Q: What does DFT (r2SCAN) give for Au8In2Al3 [Cmmm]?
A: The cell volume per atom is 19.4 Å^3/atom.

Q: What does DFT (r2SCAN) give for YAcAu2Si2 [P-3m1]?
A: The cell volume per atom is 22.8 Å^3/atom.

Q: What does r²SCAN+rVV10 give for C21H24O11 [P1]?
A: The cell volume per atom is 9.4 Å^3/atom.

Task: estimate the DFT (r2SCAN) result for Pd3Au2In8 [Cmmm].
Answer: cell volume per atom 21.3 Å^3/atom